SnGa6In8 (No. 148) by r2SCAN -> states at Fermi level with spin-orbit coupling 0.45 per eV per atom
VCr2Na3Te6 (No. 12) by r2SCAN+rVV10 -> states at Fermi level with spin-orbit coupling 0.30 per eV per atom
PtV6Sb (No. 200) by r2SCAN -> states at Fermi level with spin-orbit coupling 1.03 per eV per atom
SrTi3Bi4 (Fmmm) by r2SCAN+rVV10 -> states at Fermi level with spin-orbit coupling 0.38 per eV per atom
Y5As4Te (No. 12) by r2SCAN+rVV10 -> states at Fermi level with spin-orbit coupling 0.20 per eV per atom
Hf6Sn2B (P-62m) by r2SCAN -> states at Fermi level with spin-orbit coupling 0.42 per eV per atom
AuRuLa2 (No. 123) by r2SCAN -> states at Fermi level with spin-orbit coupling 0.67 per eV per atom
TiRhIrSn (I-4m2) by r2SCAN -> states at Fermi level with spin-orbit coupling 0.19 per eV per atom
AuGaSn2 (R3m) by r2SCAN -> states at Fermi level with spin-orbit coupling 0.41 per eV per atom
FeNiIr2 (C2/m) by r2SCAN -> states at Fermi level with spin-orbit coupling 0.91 per eV per atom, cohesive energy with spin-orbit coupling 5.58 eV/atom
PdPb2LiO6 (No. 14) by r2SCAN -> states at Fermi level with spin-orbit coupling 0.28 per eV per atom
PuU2Ca3N6 (No. 12) by r2SCAN -> states at Fermi level with spin-orbit coupling 0.49 per eV per atom
Sr4Pd3Au (Pmm2) by r2SCAN -> states at Fermi level with spin-orbit coupling 0.37 per eV per atom
Ga2Pt3Ca (No. 191) by r2SCAN -> states at Fermi level with spin-orbit coupling 0.19 per eV per atom
IrV3Ta2 (No. 194) by r2SCAN -> states at Fermi level with spin-orbit coupling 0.83 per eV per atom, cohesive energy with spin-orbit coupling 6.33 eV/atom
Ag2CeLaSb4 (No. 99) by r2SCAN+rVV10 -> states at Fermi level with spin-orbit coupling 0.38 per eV per atom
PtNi6Hf2 (No. 12) by r2SCAN -> states at Fermi level with spin-orbit coupling 0.76 per eV per atom, cohesive energy with spin-orbit coupling 5.44 eV/atom
Sc3BiSb2 (Immm) by r2SCAN+rVV10 -> states at Fermi level with spin-orbit coupling 0.16 per eV per atom
Zn3Rh3Sb (No. 166) by r2SCAN -> states at Fermi level with spin-orbit coupling 0.47 per eV per atom
Sc2HfZr2 (Cmcm) by r2SCAN -> states at Fermi level with spin-orbit coupling 1.42 per eV per atom, cohesive energy with spin-orbit coupling 4.97 eV/atom
GaInHf4C2 (No. 187) by r2SCAN -> states at Fermi level with spin-orbit coupling 0.24 per eV per atom
Pd2Fe2Zr2HfAs4 (No. 6) by r2SCAN -> states at Fermi level with spin-orbit coupling 0.18 per eV per atom
WNb6Ta (No. 123) by r2SCAN -> states at Fermi level with spin-orbit coupling 1.21 per eV per atom, cohesive energy with spin-orbit coupling 6.66 eV/atom
ZnPt2Rh (No. 65) by r2SCAN -> states at Fermi level with spin-orbit coupling 0.74 per eV per atom, cohesive energy with spin-orbit coupling 4.59 eV/atom